Calculated properties

1. CuCdInSe₃ [I-42d], elements: metals: r2SCAN+rVV10 minimum site-exchange energy of two unlike atoms 0.19 eV
2. Sc4C3 [I-43d], (100) surface: r2SCAN+rVV10 electron affinity at the semilocal level 2.63 eV, ionisation energy I at the semilocal level 3.06 eV
3. Hf5ZrC6 [C2/m], (10-1) surface: r2SCAN E_surf 1.84 J/m2
4. MgNi₂Si₂(114) slab [I4/mmm], treated as non-magnetic: r2SCAN work function φ 4.22 eV
5. Ca₂PdO₃ [Immm]: HSE06 computed lowest direct bandgap 2.35 eV
6. HfRh₃Ge₂ [P6₃/mmc]: r2SCAN relative area of the {0001} form in the equilibrium morphology 8.3 %
7. BaB₄Se₇(010) slab [Pmn2₁]: r2SCAN E_surf 0.35 J/m2
8. Y2Ir2Ga [C2/c], (010) surface: r2SCAN work function φ 3.61 eV
9. HgBiSb(001) slab [C2/m]: r2SCAN+rVV10 (remark: perhaps lowered by a distortion) E_surf 0.47 J/m2
10. Sb₂Se [P-3m1]: r2SCAN+D4 shear elastic modulus 21 GPa, Young modulus 52 GPa
11. SnGe2O6 [C2/c], interstitial O: r2SCAN, against HSE06's band edges E_C − E_D 2.41 eV, E_A − E_V 2.85 eV, deepest defect energy level (above the VBM or below the CBM, whichever is closer) 1.81 eV
12. MgGeSb₂ [I-42d]: HSE06 computed lowest direct bandgap 0.93 eV, bandgap calculated with spin–orbit coupling (SOC) 0.75 eV